[r2SCAN+rVV10] RbNbB6O12 in R-3c: formation energy = -2.65 eV/atom
[r2SCAN+rVV10] LiAgMgI4 in #82: formation energy = -0.95 eV/atom
[r2SCAN+rVV10] BiF4 in #63: formation energy = -2.13 eV/atom
[r2SCAN+D4] HgBr2 in #166: formation energy = -0.53 eV/atom; vs experimental value: HgBr2 (Cmc21): formation enthalpy -169 kJ/mol, or -0.584 eV/atom (298 K)
[r2SCAN] SrCdSiS4 in Ama2: formation energy = -1.33 eV/atom
[r2SCAN] SrAg2Sn2 in #139: formation energy = -0.38 eV/atom
[r2SCAN+rVV10] Ba2OTe in P4/nmm: formation energy = -2.52 eV/atom
[r2SCAN] PbP in #107: formation energy = 0.12 eV/atom
[r2SCAN] CaCdPb in #189: formation energy = -0.51 eV/atom
[r2SCAN] RbNa2B3O6 in Cc: formation energy = -2.41 eV/atom
[r2SCAN] Zn5Al in #65: formation energy = 0.04 eV/atom
[r2SCAN+rVV10] TlClO3 in #160, without spin polarization: formation energy = -0.39 eV/atom; vs experimental value: TlClO3 (phase not stated): formation enthalpy -134 kJ/mol, or -0.278 eV/atom (298 K)